Simulation summary

We ran r²SCAN on rhombohedral MoTeO6 (No. 148) and found that its theoretical density is 5.50 g/cc, its signed distance to the hull of all other phases (positive above) is 56 meV per atom and its energy of cohesion is 4.56 eV atom⁻¹.